DFT results

[DFT-r2SCAN] ordered Cd0.625Zn0.375S0.75Te0.25 (R3m), neutral missing sulfur atom (site 5 of 6), 48-atom supercell: computed gap between filled and empty levels = 0.000 eV
[r2SCANh] VNb4Ta2N7 (P-6m2), hafnium substitutional on tantalum, doped with 16.7% hafnium: computed gap between filled and empty levels = 0.000 eV
[DFT-HSE06] TiTlCs2Br6 (I4/mmm), chlorine substitutional on bromine, 1-in-18 replacement: computed gap between filled and empty levels = 2.670 eV, net spin moment of the cell = 3 μB, largest spin moment on one atom = 0.913 μB
[rVV10] GeBi2Te4 (R-3m), rhenium substitutional on bismuth, 1-in-8 replacement: computed gap between filled and empty levels = 0.000 eV
[DFT-HSE06] MnNaCs2H6 (P-3m1): computed gap between filled and empty levels = 2.197 eV, largest spin moment on one atom = 1.627 μB
[optB86b-vdW] CoCaF5 (C2/c) (remark: not the ground state): computed gap between filled and empty levels = 0.267 eV
[DFT-HSE06] alpha-copper(II) orthovanadate, tin substitutional on vanadium, 1-in-4 replacement: computed gap between filled and empty levels = 1.361 eV, net spin moment of the cell = 5 μB, largest spin moment on one atom = 0.754 μB
[TM] Zn3Cd3SSe5 (P3m1), neutral missing selenium atom (site 2 of 5), 36-atom supercell: computed gap between filled and empty levels = 0.894 eV
[DFT (LDA)] ordered W0.75Mo0.25Se0.25Te1.75 (P3m1), arsenic substitutional on tellurium (site 3 of 7), 1-in-21 replacement: computed gap between filled and empty levels = 0.000 eV
[DFT-HSE06] ordered In0.75Ga0.25As0.75Sb0.25 (Pm), hafnium substitutional on indium (next to 2 As and 2 Sb), 1-in-12 replacement: computed gap between filled and empty levels = 0.000 eV
[r2SCAN+rVV10] ordered GaP0.375As0.25Sb0.375 (P3m1), neutral antisite gallium on the antimony sublattice (site 3 of 3), 48-atom supercell: computed gap between filled and empty levels = 0.000 eV
[BEEF-vdW] Al2InAs2Sb (P3m1), selenium substitutional on arsenic (site 3 of 4), 1-in-12 replacement: computed gap between filled and empty levels = 0.000 eV
[DFT (LDA)] half-Heusler TiPtGe (F-43m), Ir substituting for Ti, 1 in 8 (remark: doubtful: the moment doesn't fit the electron count, so bands are partly filled on this k-mesh): computed gap between filled and empty levels = 0.000 eV
[DFT-PBEsol] Ag3ScAs2O7N (P1), middle one of the dopant pairs: computed gap between filled and empty levels = 0.026 eV
[SG4] PdTiSi (Pnma), molybdenum substitutional on titanium, doped with 25% molybdenum: computed gap between filled and empty levels = 0.000 eV
[DD-PBE0] α-CaB2H8 (Fddd), neutral missing hydrogen atom (site 1 of 2), 44-atom supercell: computed gap between filled and empty levels = 4.169 eV, net spin moment of the cell = 1 μB, largest spin moment on one atom = 0.331 μB
[BEEF-vdW] MgCu2SnS4 (I-42m), Ag substituting for Cu, 12.5% Ag: computed gap between filled and empty levels = 0.282 eV
[DFT-HSE06] MnRb2F5 (P4/mmm), titanium substitutional on manganese, 1-in-4 replacement: computed gap between filled and empty levels = 2.038 eV, net spin moment of the cell = 5 μB, largest spin moment on one atom = 4.379 μB
[TM] cubic Laves phase Al2Pu, neutral missing plutonium atom, 24-atom supercell (remark: doubtful: the cell isn't fully relaxed): computed gap between filled and empty levels = 0.000 eV
[DFT-r2SCAN] Ga3Al3PSb5 (Pmm2), neutral Sb vacancy (site 3 of 5), 24-atom cell: computed gap between filled and empty levels = 0.000 eV
[r2SCAN+rVV10] In5AsSb4 (Cm), neutral In-on-Sb antisite (site 2 of 4), 30-atom cell: computed gap between filled and empty levels = 0.000 eV
[DFT-r2SCAN] SnCuSbSe3 (P21/m), neutral antisite antimony on the selenium sublattice (next to 3 Cu), 24-atom supercell: computed gap between filled and empty levels = 0.000 eV
[DFT-r2SCAN] Zn4FeZr (F-43m), neutral missing zirconium atom, 24-atom supercell (remark: doubtful: the moment doesn't fit the electron count, so bands are partly filled on this k-mesh): computed gap between filled and empty levels = 0.000 eV
[DFT-HSE06] ordered WS0.5Se1.5 (Imm2), neutral tungsten self-interstitial, 24-atom supercell: computed gap between filled and empty levels = 0.000 eV